[DFT (LDA)] rhombohedral Sn₂Ru₃Nb₂ in R3m: formation energy = -0.30 eV atom⁻¹
[DFT (PBEsol)] orthorhombic Sn₃Si₂C₃ in Fmm2 (remark: doubtful: it relaxed to a cell whose proportions differ from the given one's by over 8%): formation energy = 0.63 eV atom⁻¹
[rev-vdW-DF2] trigonal WTaSe₂Te₂ in P3m1: formation energy = -0.37 eV atom⁻¹
[r²SCAN+D3(BJ)] rhombohedral Al₇P₂As₄Sb in R3m: formation energy = -0.55 eV atom⁻¹
[DFT (r2SCAN)] monoclinic MnCaS₂O₈ in C2/m: formation energy = -2.05 eV atom⁻¹
[PET-OMAD-S (machine-learned potential)] monoclinic WTa₂CN₂ in Pm: formation energy = -0.72 eV atom⁻¹
[hybrid DFT (HSE06)] monoclinic BaSiSe₃ in C2/m: formation energy = -1.28 eV atom⁻¹
[hybrid DFT (HSE06)] Ba4AlGaTe8 in Pm: formation energy = -1.34 eV atom⁻¹
[DFT (PBEsol)] tetragonal Rb₂N₃I in P4/mbm: formation energy = -0.71 eV atom⁻¹
[rVV10] rhombohedral Ag₂TeBr₆ in R3̄: formation energy = -0.61 eV atom⁻¹
[DFT (PBEsol)] rhombohedral NiPtGe₂Si₂ in R3̄m: formation energy = -0.35 eV atom⁻¹
[OFR2] BaMgCuAs2 in I-4m2: formation energy = -0.76 eV atom⁻¹
[OFR2] tetragonal NiIrYP₂ in I4̄m2: formation energy = -0.93 eV atom⁻¹
[DFT (r2SCAN)] ScAu5 in P-62m: formation energy = -0.42 eV atom⁻¹
[rev-vdW-DF2] monoclinic MoNbGe₄ in C2/m (remark: doubtful: it includes the strain energy of another functional's geometry): formation energy = -0.16 eV atom⁻¹
[DFT (LDA)] tetragonal GaAuMg₂Sr in I4mm (remark: doubtful: it includes the strain energy of another functional's geometry): formation energy = -0.49 eV atom⁻¹